First-principles data

compound	theory	remark	result
reaction Al(CH3CH(CH2)CH3)(MeCp)* → Al(MeCp)* + CH3CH(CH2)CH3* on Al/Sc-terminated Al3Sc(111)	RPBE//rev-vdW-DF2	-	activation barrier from the adsorbed reactant 0.68 eV
gas-phase reaction In(OiPr)3 + HF → InF(OiPr)2 + iPrOH	ωB97M-V//PBE0-D3(BJ)	not checked against measurements	reaction enthalpy at 298 K -24.7 kJ/mol; Gibbs energy of reaction at 298 K and 1 bar -40 kJ/mol; Gibbs energy of reaction at 500 K and 1 bar -52 kJ/mol; Gibbs energy of reaction at 700 K and 1 bar -65 kJ/mol